Computed values

Calculations on A15 IrMo3 (+2% uniaxial strain parallel to [111]) with r2SCAN yield a unit-cell parameter a of 4.977 Å, a calculated density of 12.94 g/cc, a mean NN distance of 2.558 Å, a d_min(Ir–first shell) of 2.767 Å, a longest Ir bond length in the first coordination shell of 2.798 Å and a mean ε_trans of -0.693 %. In the lab, unstrained IrMo3 (A15, Pm-3n) shows a = 4.968 Å.